formula; space group; case; method; remark; result
chalcopyrite CdGeAs2; -; -; r2SCAN+rVV10; -; "compliances at 0 K (S11 + S12) 12.6 1/TPa; compliances at 0 K (S13) -7.77 1/TPa; compliances at 0 K (S33) 21.8 1/TPa"
ordered Mg0.5Cd0.5Te; P3m1; -; r2SCAN+SOC; The undoped crystal's own electrons and holes change the coefficient by 10 μV/K or more up to 10¹⁸ per cm³ at 900 K, and the second set's often at heavier doping and lower temperature too. Those values hang on the gap, and on giving electrons and holes the same relaxation time. r2SCAN usually makes a gap too narrow. HSE06 gives these bands a gap of 1.52 eV; "undoped Seebeck coefficient with scattering by density of states (600 K) -791 μV/K; undoped Seebeck coefficient with scattering by density of states (900 K) -550 μV/K"
Sb2Se3; C2/m; CB electrons; r2SCAN+SOC; The undoped crystal's own electrons and holes change the coefficient by 10 μV/K or more up to 10¹⁸ per cm³ at 600 K and up to 10¹⁹ at 900 K, and the second set's often at heavier doping and lower temperature too. Those values hang on the gap, and on giving electrons and holes the same relaxation time. r2SCAN usually makes a gap too narrow. HSE06 gives these bands a gap of 0.75 eV; "Seebeck coefficient at 900 K (doping 1e+18 per cm³) -238 μV/K; Seebeck coefficient at 900 K (doping 1e+19 per cm³) -359 μV/K; Seebeck coefficient at 900 K (doping 1e+20 per cm³) -231 μV/K; Seebeck coefficient at 900 K (doping 1e+21 per cm³) -70 μV/K"
ErAgSn; P63mc; -; r2SCAN+SOC; The undoped crystal's own electrons and holes change the coefficient by 10 μV/K or more up to 10²⁰ per cm³ at 300 K, up to 10²⁰ at 600 K and up to 10²¹ at 900 K, and the second set's often at heavier doping and lower temperature too. Those values, of which some even have their sign reversed, hang on the overlap, and on giving electrons and holes the same relaxation time. r2SCAN can close a real gap. In the DFT code and without spin-orbit coupling, HSE06 gives these bands no gap; "undoped Seebeck coefficient (300 K) -14 μV/K; undoped Seebeck coefficient (600 K) -25 μV/K; undoped Seebeck coefficient (900 K) -31 μV/K"
WMoSeS3; P3m1; at 300 K; r2SCAN+rVV10; -; "lattice thermal conductivity (a) 110 W/(m K); lattice thermal conductivity (b) 110 W/(m K); lattice thermal conductivity (c) 1.4 W/(m K)"
intermetallic La3Zn22; I41/amd; XPS Zn 2p signal, reference: zinc, in space group 194; r²SCAN; -; "binding energy from the Fermi level 1021.58 eV; binding energy shift -0.22 eV; initial state part of the shift -0.17 eV; screening part of the shift -0.05 eV"
aluminum bismuth arsenide (Al2BiAs); I-42d; -; r2SCAN+rVV10; -; "highest mode slope 6.6 cm-1/GPa; highest mode Gruneisen parameter 1.11; least Gruneisen parameter of modes from 50 cm-1 -1.3; bulk modulus 60 GPa"
BaCu2SiS4; I222; electrons; HSE06+SOC; -; "Seebeck coefficient at 900 K (doping 1e+18 per cm³) -549 μV/K; Seebeck coefficient at 900 K (doping 1e+19 per cm³) -353 μV/K; Seebeck coefficient at 900 K (doping 1e+20 per cm³) -178 μV/K; Seebeck coefficient at 900 K (doping 1e+21 per cm³) -76 μV/K"